Simulation summary

SrAuZn2Sn (Imm2), 197Au Mössbauer spectrum / r²SCAN / gold quadrupole splitting Δ 1.66 mm/s / principal component of the electric field gradient at the gold site 14.5 ×10²¹ V/m² / ηQ(Au) 0.68
La8Co3Ir (Cm) / r²SCAN / principal component of the electric field gradient at the iridium site 9.21 ×10²¹ V/m² / ηQ(Ir) 0.18 / magnitude of the Ir quadrupole coupling constant 182 MHz / highest ν_NQR(Ir) 91.4 MHz
SnGeTe2 (R3m) / r2SCAN+rVV10 / one-dimensional r.m.s. amplitude of vibration of tin atoms at 298 K 0.130 Å / one-dimensional r.m.s. amplitude of vibration of germanium atoms at 298 K 0.125 Å / one-dimensional r.m.s. amplitude of vibration of tellurium atoms at 298 K 0.121 Å
HfGeTe (P4/nmm), n-type conduction / HSE06 + spin-orbit coupling / Seebeck coefficient (1e+18 cm⁻³ doping, 300 K) -2 μV K⁻¹ / Seebeck coefficient (1e+19 cm⁻³ doping, 300 K) -2 μV K⁻¹